Simulation summary

Q: What does PET-OMat-S (machine-learned potential) give for Ta3Ni4 (space group #148) (remark: without LO-TO splitting)?
A: The ω_max(Γ) is 242 cm-1.

Q: What does PBE+D3(BJ) give for BiSbSeTe2 (space group #160) (under 6 GPa) (remark: without LO-TO splitting)?
A: The ω_max(Γ) is 185 cm-1.